orthorhombic AuBiH4 in #65 by rev-vdW-DF2 → density of electronic states g(E) within roughly 0.2 eV on either side of the Fermi level 0.250 states/eV per atom
InGaAl2O6 in R3, +3% uniaxial strain along [11-20], other dimensions held by DFT (PBE) → average nearest-neighbor distance 1.941 Å, shortest bond length from Ga to its first coordination sphere 1.984 Å, maximum distance from Ga to its first-shell neighbors 2.127 Å
CaTiO2Te in P3m1, +2.25% shear strain between [0001] and [1-100] by DFT (PBE) → lowest ω_opt(Γ) (< 0 if imaginary) 99.17 1/cm
tetragonal nickel titanium (TiNi) in #129, under biaxial strain of +2% in the (001) plane by DFT-LDA → DOS at the Fermi level 1.204 states/eV per atom, ⟨v_F⟩ 2.204 10⁵ m/s, strain energy 7.888 meV per atom, average in-plane normal stress (+ tensile, − compressive) 4.851 GPa
rhombohedral Hf2ZrCN in #160, under biaxial strain of -1.5% in the (0001) plane by r2SCAN meta-GGA → atomic volume 14.4 Å³/atom
monoclinic Rb12IClBr10 in #12, 1.5 GPa by r2SCAN meta-GGA (remark: doubtful) → orientationally averaged effective hole mass (harmonic average) 1.218 m₀
titanium mononitride (TiN) by CHGNet 0.3.0 (machine-learned potential) → polycrystalline longitudinal elastic wave velocity v_l 8.080 km/s, polycrystalline shear wave velocity 3.707 km/s, Debye temperature from elastic constants 585.5 K; vs experimental value: longitudinal speed of sound = 9.4 km/s (Brillouin scattering), transverse speed of sound = 5.72 km/s (Brillouin scattering), Debye temperature = 636 K (rock-salt (B1))
tetragonal Ti2PdZn in #123, (001) biaxial strain, ε_∥ = -3%, ε_⊥ = 0 by r2SCAN meta-GGA → density of electronic states g(E) within roughly 0.2 eV on either side of the Fermi level 0.929 states/eV per atom, ⟨v_F⟩ 2.924 10⁵ m/s